Simulation summary

[r2SCAN meta-GGA] K2MgZrSe2S2 (P2/m): mean distance from S to its 3 nearest neighbours = 2.672 Å, mean distance from Se to its 3 nearest neighbours = 2.694 Å
[r2SCAN+rVV10] Pt2Te2Se3S5 (P1): mean distance from S to its 3 nearest neighbours = 2.549 Å
[r2SCAN meta-GGA] BaCuCrS3 (P21/m): mean distance from S to its 3 nearest neighbours = 2.417 Å
[rVV10] FeNb2TeS5 (Cm): mean distance from S to its 3 nearest neighbours = 2.486 Å, mean distance from Te to its 3 nearest neighbours = 2.776 Å
[HSE06+D3] In3Al3SeSTe4 (Cm): mean distance from S to its 3 nearest neighbours = 2.452 Å, mean distance from Se to its 3 nearest neighbours = 2.558 Å
[GGA-PBEsol] ZnIn2Se2S2 (Cmm2): mean distance from S to its 3 nearest neighbours = 2.436 Å
[r2SCAN+D3(BJ)] Ta2CSeS (P2/m): mean distance from S to its 3 nearest neighbours = 2.481 Å, mean distance from Se to its 3 nearest neighbours = 2.605 Å
[r2SCAN meta-GGA] Sc3BiS6 (P21/m): mean distance from S to its 3 nearest neighbours = 2.625 Å